Simulation summary

In4GaP2As3 (R3m), (11-20) surface, 8.4 Å film by PBE+D3 -> electron affinity 3.93 eV
titanium chromium phosphide (TiCrP) (P-62m), substitutional As on the P site (AsP) (6-fold site), dopant: As, 11.1% by r2SCAN+rVV10 -> density of states within about 0.4 eV of the Fermi level 0.607 states/eV per atom